Calculated properties

crystal	symmetry	system	theory	ionization potential [eV]
monoclinic Ca<sub>6</sub>SeTe<sub>5</sub>	C2/m	(010) face, thickness t = 6.6 Å	PBEsol	4.04